Simulation summary

r2SCAN+rVV10 gives Ca3InBi2N in Immm an absorption cross section per unit volume of a small sphere in water from 400 to 700 nm of 7.2 μm²/μm³ and an absorption cross section per unit volume of a small sphere in water from 700 to 1350 nm of 4.2 μm²/μm³. DFT (r2SCAN) predicts that nickel subsulphide in R32 has an absorption cross section per unit volume of a small sphere in water from 400 to 700 nm of 26 μm²/μm³ and an absorption cross section per unit volume of a small sphere in water from 700 to 1350 nm of 4.5 μm²/μm³. DFT (r2SCAN) predicts that Fe4NiPt4 in I4/mmm has a mean atoms-in-molecules (AIM) basin volume for Fe of 10.9 Å3, a mean atoms-in-molecules (AIM) basin volume for Ni of 10.3 Å3 and a mean atoms-in-molecules (AIM) basin volume for Pt of 17.2 Å3. DFT (r2SCAN) gives SrFe6Ge6 in P6/mmm a lightness (L*) of 76, a colour parameter a* of -1, a CIELAB b* of 0.00 and a C*ab of 1. hybrid DFT (HSE06) predicts that HfSn(BO3)2 in R-3 has a calculated minimum direct band gap of 4.92 eV, a calculated band gap including spin-orbit coupling of 4.78 eV and a calculated SOC-corrected minimum direct gap of 4.84 eV. DFT (r2SCAN) gives Ga3Al8 in C2/m a density of states at the Fermi energy of 0.36 per eV per atom. DFT (r2SCAN) predicts that Pb2WO5 in C2/m has a conduction-band effective mass of 0.93 m_0. DFT (r2SCAN) predicts that Li5SnAs3 in C2/c has a percentage of solar radiation absorbed by an opaque slab of 70 %, a visible transmittance T_vis at a film thickness of 10 nm of 55 %, an energy width ΔE of the hyperbolic window of 0.00 eV and an average imaginary part of the interband relative permittivity (800–2500 nm) of 8.0. DFT (r2SCAN) predicts that LaMgZn in Pmma has a C44 of 12.3 GPa, a C55 of 14.9 GPa and a C66 of 23.2 GPa. r2SCAN shifted to the HSE06 gap gives RbPm2F7 in Cmmm (remark: 4f levels left out) an energy at which direct absorption first reaches 1 per micrometre of 8.47 eV, a calculated blueshift of the absorption onset from the bandgap of 0.11 eV, an energy at which direct absorption first reaches 10 per micrometre of 10.17 eV, an absorption coefficient at 589 nm from direct transitions of 0.00 per μm and an ideal solar conversion efficiency of a 0.5 micron thick PV cell without phonon-assisted absorption of 0.0 %. hybrid DFT (HSE06) gives YAcFe2O6 in Cm a maximum absolute local magnetic moment on Fe (atomic-sphere integration) of 3.96 μ_B. DFT (r2SCAN) gives Hf6IrSe2 in P-62m a lightness (L*) of 80, a colour parameter a* of 2, a CIELAB b* of 2 and a C*ab of 3.